The (001) surface of LaRhGe (space group P4/nmm) was studied in DFT (r2SCAN), where its workfunction equals 2.21 eV. The (011) surface of CaRh2B2 (space group Fddd) was studied in r²SCAN+rVV10, where its workfunction equals 3.13 eV. ErNiSb2 (space group P4/nmm) was studied in DFT (r2SCAN), where its ΔEf equals -0.72 eV atom⁻¹. Re3Ge3As4 (space group Im-3m) was studied in DFT (r2SCAN), where its calculated energy gap equals 0.00 eV. Within RPBE, the (001) surface plane of Nd4Ru3OsSi4 (space group P-4m2) is found to have a nitrogen adsorption energy calculated with the RPBE functional of -0.83 eV. ZrMoRu2As2 (space group P2_1/m) was studied in DFT (PBEsol), where its ΔEf equals -0.56 eV atom⁻¹. Within DFT (r2SCAN), PrPt3P (space group P4/nmm) (remark: 4f levels left out) is found to have a calculated energy gap of 0.00 eV. The (210) surface plane of CoRuP (space group Pnma) was studied in PET-MAD (on structures that it relaxed, not DFT), where its Ea(H2O(g) dissociative adsorption, MLIP//MLIP) equals 0.27 eV and its MLIP activation barrier Ea for dissociation of adsorbed H2O at MLIP-optimized geometries equals 0.85 eV. AuTh2N2 (space group I4/mmm) was studied in DFT (r2SCAN), where its volumetric mass density equals 10.97 g/cm^3, its cohesive energy of the solid equals 6.57 eV atom⁻¹ and its DOS at EF equals 0.308 per eV per atom. BaPd2Si (space group Pmmn) was studied in DFT (r2SCAN), where its magnetization M equals 0.00 Bohr magnetons per atom. A neutral oxygen vacancy defect (Vac_O) in B-Ta2O5 (O-rich growth conditions) was studied in DFT (r2SCAN), where its defect formation energy equals 6.63 eV. PaIr3B2 (space group C2/m) was studied in DFT (r2SCAN), where its cell volume per atom equals 14.1 Å³/atom.